GGA-PBEsol predicts that MgS<sub>2</sub>Se<sub>2</sub>Ta<sub>2</sub> (Pnnm) has a volume of 18.9 Å³/atom. r2SCAN+rVV10 gives barium nickel germanide (BaNi<sub>2</sub>Ge) (R-3m) a volume of 20.2 Å³/atom. rVV10 gives S<sub>2</sub>Se<sub>4</sub>Sn<sub>2</sub>Ti (C2/m) a volume of 24.6 Å³/atom. r²SCAN predicts that the Sr-Au-Ag compound SrAuAg<sub>2</sub> (R3m) has a volume of 24.6 Å³/atom.